{"formula": "LiCd2ScTe4", "sg": "I-42m", "xc": "DFT-PBEsol", "E_form [eV/atom]": -0.66}
{"formula": "Ga₅N₃As₂", "sg": "Cm", "xc": "MACE-MPA-0 (machine-learned potential)", "E_form [eV/atom]": -0.21}